Computed values

Formula, System, Theory, Ionization energy [eV]
Hf₂TiS₃Se₃, "freestanding sheet, isotropic in-plane strain of +1%", SCAN, 6.06